DFT results

revTPSS gives Ge$_\text{Cr}$ in trichromium silicide [Pm-3n] (1 in every 24 substituted) a near-Fermi-level density of states (DOS, window half-width ≈ 0.4 eV) of 0.721 states/eV per atom.